r²SCAN predicts that a Hg_Al center (site 3 of 4) in GaAl2N2As [P3m1, no. 156] (1 of 16 replaced) has a density of states within about 0.4 eV of the Fermi level of 0.066 states/eV per atom.

LAK predicts that a neutral Sr_i center in Ba2SrBr6 [P31m, no. 157] (supercell of 27 atoms) has a calculated widest gap near the Fermi level of 4.146 eV.